formula  symmetry  theory  remark  formation energy from the elements [eV/atom]
Au2GaBSi2  P-6m2  PET-OMAD-S (machine-learned potential)  -  0.60
TiOS  P3m1  rev-vdW-DF2  -  -2.26
Ge2TiSiN4  I-4  DFT (PBEsol)  -  -0.34
MgAl₂SnO₆  R32  MACE-MPA-0 (machine-learned potential)  -  -2.52
Zr₂CN  Pmmn  DFT (PBEsol)  -  -1.50
Co₂Pd  P-3m1  DFT (PBEsol)  -  0.09
BiSb₃Se₃Te₃  R3m  rev-vdW-DF2  doubtful: it includes the strain energy of another functional's geometry  -0.21
HfMoCo₂Si₂  Pmn2₁  DFT (PBEsol)  doubtful: it includes the strain energy of another functional's geometry  -0.74
Al₄Te₂SeS  P3m1  PBE+D3(BJ)  -  -0.48
SrZn₂Sb₂  P-3m1  DFT (PBE)  -  -0.48
stannite Cu2CdSiTe4  I-42m  r2SCAN meta-GGA  -  -0.24
TiMoS₂Se₂  P3m1  PBE+D3(BJ)  -  -0.97
SnCdSeTe  Pmn2₁  rev-vdW-DF2  -  -0.37
ZnY2Se4  Fd-3m  DFT (PBE)  -  -1.52
Ca₂FeMoBi₄  P-4m2  DFT (PBE)  -  -0.10
SnGePbSiO₈  Imm2  RPBE  doubtful: it includes the strain energy of another functional's geometry  -1.33
TaCo₇  P4/mmm  r2SCAN meta-GGA  doubtful: it includes the strain energy of another functional's geometry  -0.02
BiGeSbTe₄  I-4m2  DFT (PBE)  -  -0.01
Ga₇PAs₆  R3m  r2SCAN meta-GGA  doubtful: it includes the strain energy of another functional's geometry  -0.45
CaCd₂V₂O₇  Cmc2₁  PBE+U  -  -2.28
K3MgNi2F9  P4/mmm  PBE+U  -  -2.97
Zr₃SiO₈  Immm  DFT (PBEsol)  -  -3.22
Ru₃NiRh₂Al₆  Cmmm  r2SCAN meta-GGA  -  -0.90
Ti₇Ag₃Al₄  P4mm  DFT-LDA  doubtful: it includes the strain energy of another functional's geometry  -0.23
Ag₂BiAsS₄  C2/m  DFT (PBEsol)  -  -0.16
Pb₃GeS₄  P4/mmm  r2SCAN meta-GGA  -  -0.49
ScNbSn2F6  Amm2  r²SCAN+rVV10  -  -2.49
WSnS₂Se₂  P3m1  rev-vdW-DF2  -  -0.34
K₄NiFe₂O₆  C2/m  PBE+U  -  -1.55
ZnSnSeTe  P-6m2  rev-vdW-DF2  -  -0.19
In₂NP  R-3m  PET-OMAD-S (machine-learned potential)  -  0.21
CSi₂O₆  C2  MACE-MPA-0+D3(BJ) (machine-learned potential)  -  -2.31